| Compound | Functional | Segregation energy relative to the bulk [eV] | ΔΦ_Bn [eV] |
|---|---|---|---|
| B for Si in the film (site 11, with 7 Ti and 2 Si as neighbours) at a contact of amorphous Ti0.50Si0.50 on Si, sample 7 | HSE06 + SOC | -0.6 | 0.000 |
| P-doped a-Ti0.50(Si,Ge)0.50/Si0.5Ge0.5 contact (sample 22, dopant on Ge site 3 in plane 5, with 2 Ge and 2 Si neighbors) | r2SCAN (VASP, unrelaxed) | -0.23 | -0.860 |
| in-film As-on-Si substitution with 4 Ti and 5 Si neighbours at the a-Ti0.50Si0.50-on-Si contact (site 8, wide sample 4) | HSE06 + SOC | -0.93 | 0.022 |
| S impurity occupying Si site 1 in the amorphous Ti0.50Si0.50 contact film on Si (sample 1, neighbouring atoms: 4 Ti and 1 Si) | HSE06 (VASP, unrelaxed, k points: 2) | -2.22 | -0.035 |
| Si-site Ga at the junction of amorphous Ti0.50(Si,Ge)0.50 with Si0.5Ge0.5 (wide sample no. 3, plane 3, site no. 1, local environment: 1 Ge, 3 Si) | HSE06 + SOC | -0.39 | 0.173 |
| Sb replacing Si at site 1, coordinated by 4 Ti and 3 Ge, in the amorphous layer of an a-Ti0.62(Si,Ge)0.38/Si0.5Ge0.5 contact (sample 3) | HSE06 (VASP, unrelaxed, k points: 2, spin orbit: False) | -0.93 | -0.079 |
| S-doped a-Ti0.62(Si,Ge)0.38/Si0.5Ge0.5 contact (sample 4, dopant on Ge site 3 in plane 3, with 3 Ge and 1 Si neighbors) | r2SCAN (our DFT code, on VASP's structure) | -1.12 | -0.409 |